Computed values

compound & space group & case & method & a-axis κph within one 100 nm crystallite [W/m-K] & b-axis lattice thermal conductivity of a single 100 nm grain [W/m-K] & c-axis lattice thermal conductivity of a single 100 nm grain [W/m-K] \\
\hline
AgHg2GaS4 & I-42m & at 300 K & r²SCAN & 0.40 & 0.40 & 0.27 \\